DFT results

With PET-OMat-S (machine-learned potential), we obtain for Ca2Zn2S3Se (space group Pm) an isotropic shear modulus μ (Hill approximation) of 14.74 GPa, an aggregate Young's modulus Y (VRH) of 40.01 GPa, a Poisson's ratio (Hill) of 0.357, a longitudinal wave velocity of the polycrystalline aggregate of 4.562 km/s, a v_t (polycrystal) of 2.151 km/s and an elastic Debye temperature θ_D of 246.0 K.

With MACE-MPA-0+D3(BJ) (machine-learned potential), we obtain for MgGeAs2O8 (space group C2/m) an isotropic shear modulus μ (Hill approximation) of 55.92 GPa, an aggregate Young's modulus Y (VRH) of 136.2 GPa, a Poisson's ratio (Hill) of 0.217, a longitudinal wave velocity of the polycrystalline aggregate of 5.869 km/s, a v_t (polycrystal) of 3.526 km/s and an elastic Debye temperature θ_D of 514.0 K.

Calculations on Pt3 S2 Se4 (space group #156) with r²SCAN+rVV10 yield an isotropic shear modulus μ (Hill approximation) of 31.63 GPa, an aggregate Young's modulus Y (VRH) of 77.30 GPa, an elastic constant C11 of 187.9 GPa, an elastic constant C12 of 58.52 GPa, an elastic constant C13 of 28.46 GPa and an elastic constant C33 of 23.05 GPa.

Calculations on Rb2CdCl2Br2 (space group I4/mmm) with WC yield an isotropic shear modulus μ (Hill approximation) of 6.72 GPa, an aggregate Young's modulus Y (VRH) of 17.90 GPa, an elastic constant C11 of 40.12 GPa, an elastic constant C12 of 6.71 GPa and an elastic constant C13 of 8.89 GPa.

With rVV10, we obtain for Ge1 S1 Sc4 Te6 (space group #164) an isotropic shear modulus μ (Hill approximation) of 19.57 GPa, an aggregate Young's modulus Y (VRH) of 49.34 GPa, an elastic constant C11 of 73.63 GPa, an elastic constant C12 of 23.43 GPa and an elastic constant C13 of 17.33 GPa.

With MACE-MPA-0 (machine-learned potential), we obtain for Ni1 Ru3 (space group #12) an isotropic shear modulus μ (Hill approximation) of 150.3 GPa, an aggregate Young's modulus Y (VRH) of 380.9 GPa, a Poisson's ratio (Hill) of 0.268, a longitudinal wave velocity of the polycrystalline aggregate of 6.475 km/s, a v_t (polycrystal) of 3.648 km/s and an elastic Debye temperature θ_D of 509.9 K.

Calculations on Na1 O5 P1 Zr1 (space group #15) with PBEsol yield an isotropic shear modulus μ (Hill approximation) of 25.46 GPa, an aggregate Young's modulus Y (VRH) of 68.66 GPa, a Poisson's ratio (Hill) of 0.348, a longitudinal wave velocity of the polycrystalline aggregate of 5.480 km/s and a v_t (polycrystal) of 2.645 km/s.

Calculations on Li1 N1 Te1 Th1 (space group #166) with PET-MAD-S 1.6 (machine-learned potential) yield an isotropic shear modulus μ (Hill approximation) of 35.84 GPa, an aggregate Young's modulus Y (VRH) of 90.13 GPa, an elastic constant C11 of 114.3 GPa, an elastic constant C12 of 46.33 GPa, an elastic constant C13 of 32.80 GPa and an elastic constant C33 of 106.3 GPa.

With PET-OMat-S (machine-learned potential), we obtain for Al1 Cu1 Pd2 (space group #139) an isotropic shear modulus μ (Hill approximation) of 55.57 GPa, an aggregate Young's modulus Y (VRH) of 149.2 GPa, an elastic constant C11 of 221.2 GPa, an elastic constant C12 of 112.1 GPa, an elastic constant C13 of 142.1 GPa and an elastic constant C33 of 183.8 GPa.

Calculations on MgHf2O5 (space group Cmcm) with PBEsol yield an isotropic shear modulus μ (Hill approximation) of 64.90 GPa, an aggregate Young's modulus Y (VRH) of 170.9 GPa, a Γ-point frequency of the computational cell's topmost phonon branch of 731.3 cm⁻¹, a Poisson's ratio (Hill) of 0.317, a longitudinal wave velocity of the polycrystalline aggregate of 5.777 km/s and a v_t (polycrystal) of 2.990 km/s.

Calculations on Mg6 O8 Zr1 (space group #225) with MACE-MPA-0 (machine-learned potential) yield an isotropic shear modulus μ (Hill approximation) of 85.17 GPa, an aggregate Young's modulus Y (VRH) of 208.4 GPa, an elastic constant C11 of 203.8 GPa, an elastic constant C12 of 86.68 GPa, an elastic constant C44 of 109.5 GPa and a Poisson's ratio (Hill) of 0.224.

With PET-OMat-S (machine-learned potential), we obtain for Co6SiGe (space group Fm-3m) an isotropic shear modulus μ (Hill approximation) of 57.17 GPa, an aggregate Young's modulus Y (VRH) of 153.5 GPa, a Γ-point frequency of the computational cell's topmost phonon branch of 308.3 cm⁻¹, a mixing energy relative to Co3Ge and Co3Si in the Pm-3m structure of 7.485 meV atom⁻¹, a Poisson's ratio (Hill) of 0.343 and a longitudinal wave velocity of the polycrystalline aggregate of 5.276 km/s.

With PET-OMAD-S (machine-learned potential), we obtain for Hg1 Pb3 S1 Te3 (space group #38) an isotropic shear modulus μ (Hill approximation) of 14.58 GPa, an aggregate Young's modulus Y (VRH) of 37.60 GPa, a Poisson's ratio (Hill) of 0.289, a longitudinal wave velocity of the polycrystalline aggregate of 2.466 km/s, a v_t (polycrystal) of 1.343 km/s and an elastic Debye temperature θ_D of 140.8 K.

With MACE-MPA-0+D3(BJ) (machine-learned potential), we obtain for ordered LiZnAs0.75P0.25 (space group #8) an isotropic shear modulus μ (Hill approximation) of 28.40 GPa, an aggregate Young's modulus Y (VRH) of 75.23 GPa, a Γ-point frequency of the computational cell's topmost phonon branch of 322.3 cm⁻¹, a mixing energy relative to LiZnAs and LiZnP in the P63mc structure of 2.725 meV atom⁻¹, a Poisson's ratio (Hill) of 0.325 and a longitudinal wave velocity of the polycrystalline aggregate of 4.800 km/s.

With PET-MAD-S 1.6 (machine-learned potential), we obtain for Mo4ZnGaC2 (space group P-6m2) an isotropic shear modulus μ (Hill approximation) of 84.19 GPa, an aggregate Young's modulus Y (VRH) of 216.2 GPa, an elastic constant C11 of 266.2 GPa, an elastic constant C12 of 102.8 GPa, an elastic constant C13 of 130.8 GPa and an elastic constant C33 of 240.9 GPa.

With PET-OMAD-S (machine-learned potential), we obtain for Ba3 Se2 Te1 (space group #164) an isotropic shear modulus μ (Hill approximation) of 19.28 GPa, an aggregate Young's modulus Y (VRH) of 48.90 GPa, an elastic constant C11 of 59.14 GPa, an elastic constant C12 of 19.84 GPa, an elastic constant C13 of 26.75 GPa and an elastic constant C33 of 51.55 GPa.

Calculations on Cu1 Ga2 Li1 Se4 (space group #121) with PET-OMat-S (machine-learned potential) yield an isotropic shear modulus μ (Hill approximation) of 23.43 GPa, an aggregate Young's modulus Y (VRH) of 60.54 GPa, an elastic constant C11 of 68.10 GPa, an elastic constant C12 of 41.06 GPa, an elastic constant C13 of 36.83 GPa and an elastic constant C33 of 70.51 GPa.

Calculations on Pt5Zn3 (space group R-3m) with PET-MAD-S 1.6 (machine-learned potential) yield an isotropic shear modulus μ (Hill approximation) of 66.54 GPa, an aggregate Young's modulus Y (VRH) of 178.6 GPa, an elastic constant C11 of 278.0 GPa, an elastic constant C12 of 134.4 GPa, an elastic constant C13 of 142.9 GPa and an elastic constant C33 of 302.0 GPa.

With PET-MAD-S 1.6 (machine-learned potential), we obtain for ordered HfZn0.5Cd0.5 (space group #123) (remark: doubtful: it relaxed to a cell whose proportions differ from the given one's by over 8%) an isotropic shear modulus μ (Hill approximation) of 53.97 GPa, an aggregate Young's modulus Y (VRH) of 137.7 GPa, an elastic constant C11 of 164.2 GPa, an elastic constant C12 of 72.68 GPa, an elastic constant C13 of 73.35 GPa and an elastic constant C33 of 153.0 GPa.

Calculations on Ca1 Sn2 (space group #164) with PBEsol yield an isotropic shear modulus μ (Hill approximation) of 18.65 GPa, an aggregate Young's modulus Y (VRH) of 48.40 GPa, an elastic constant C11 of 80.07 GPa, an elastic constant C12 of 34.17 GPa, an elastic constant C13 of 26.71 GPa and an elastic constant C33 of 43.91 GPa.

Calculations on Ag1 Cu1 Pb1 S1 Se3 Sr1 (space group #1) with MACE-MPA-0 (machine-learned potential) yield an isotropic shear modulus μ (Hill approximation) of 11.88 GPa, an aggregate Young's modulus Y (VRH) of 31.67 GPa, a Poisson's ratio (Hill) of 0.333, a longitudinal wave velocity of the polycrystalline aggregate of 2.824 km/s, a v_t (polycrystal) of 1.414 km/s and an elastic Debye temperature θ_D of 160.1 K.

With PBEsol, we obtain for BaAs2Sb (space group C2/m) an isotropic shear modulus μ (Hill approximation) of 17.10 GPa, an aggregate Young's modulus Y (VRH) of 44.15 GPa, a Poisson's ratio (Hill) of 0.291, a longitudinal wave velocity of the polycrystalline aggregate of 3.163 km/s, a v_t (polycrystal) of 1.718 km/s and an elastic Debye temperature θ_D of 185.1 K.

With PET-MAD-S 1.6 (machine-learned potential), we obtain for As3 B5 N2 (space group #44) an isotropic shear modulus μ (Hill approximation) of 114.1 GPa, an aggregate Young's modulus Y (VRH) of 286.0 GPa, a Poisson's ratio (Hill) of 0.253, a longitudinal wave velocity of the polycrystalline aggregate of 8.327 km/s, a v_t (polycrystal) of 4.786 km/s and an elastic Debye temperature θ_D of 729.1 K.

Calculations on thortveitite-type indium pyrosilicate with PBEsol yield an isotropic shear modulus μ (Hill approximation) of 63.28 GPa, an aggregate Young's modulus Y (VRH) of 167.9 GPa, a Poisson's ratio (Hill) of 0.327, a longitudinal wave velocity of the polycrystalline aggregate of 7.027 km/s and a v_t (polycrystal) of 3.564 km/s.